Computed values

hexagonal TbB2 (10-11) surface (P6/mmm), 9.0 Å film by PBEsol -> workfunction 3.2 eV
orthorhombic Fe2CoNi3 (010) surface (Cmmm), 10.4 Å film by HSE06 -> workfunction 4.4 eV
orthorhombic Mg2PtPd3 (100) surface (Cmmm), 8.0 Å film by PBEsol -> workfunction 4.4 eV
orthorhombic CsRbTlSb (100) surface (Imm2), 6.9 Å film by MS-B86bl -> workfunction 2.3 eV
tetragonal ordered Mg0.5Zn0.5Sc (110) surface (P4mm), 4.4 Å film by PBEsol -> workfunction 3.3 eV
full-Heusler MgPd2Sb (110) surface, 9.1 Å film by r2SCAN+SOC -> workfunction 4.3 eV
trigonal BaSrAg2Zn2 (11-20) surface (P-3m1), 6.9 Å film by optB88-vdW -> workfunction 2.3 eV
Sc2PdSi2, (100) surface slab, about 13 Å thick (on the ordered crystal's own axes) by rev-vdW-DF2 -> workfunction 3.8 eV